CoNiAl2 in Imm2, neutral point defect V_{Co} (site 3 of 3), 24 atoms/cell by LAK → density of states N(E) averaged over approximately E_F ± 0.4 eV 0.323 states/eV per atom, spin polarisation near the Fermi level 7.40 %, net magnetic moment of the simulation cell (spin only) 5.172 μ_B, largest local magnetic moment (spin contribution) 1.192 μ_B
β-silicon nitride, neutral point defect V_{N} (site 2 of 2), 28 atoms/cell by PW91 (remark: doubtful) → net magnetic moment of the simulation cell (spin only) 0.288 μ_B, largest local magnetic moment (spin contribution) 0.042 μ_B
AgAlTe2 (silver aluminum telluride) in R-3m, neutral point defect V_{Te}, 28-site supercell, all Δμ = 0 relative to the elemental phases by RPBE (remark: doubtful: it includes the strain energy of another functional's geometry) → energy of formation 0.22 eV
D8₈ Mn5Si3, point defect Co_{Mn} (8-fold site), dopant: Co, 5% by DFT (PBE) → density of states N(E) averaged over approximately E_F ± 0.4 eV 0.909 states/eV per atom, spin polarisation near the Fermi level -7.77 %, net magnetic moment of the simulation cell (spin only) 44.73 μ_B, largest local magnetic moment (spin contribution) 2.769 μ_B